We ran ωB97X-D3(BJ) on the gas-phase ligand exchange Pt(CH3)3Cp + AlCl3 → Pt(CH3)3Cl + AlCpCl2 and found that its Pt-Cl bond length in the first product (bond formed by the reaction) is 2.33 Å, its Pt–Cl Mayer bond order in the first product (new bond) is 0.75, its Hirshfeld stockholder charge on the first product's platinum atom is 0.52 e, its r_Al–C (new bond in product 2) is 2.19 Å, its Mayer bond order between the newly bonded Al and C atoms in the second product is 2.18 and its q_Hirshfeld(Al) in product 2 is 0.46 e.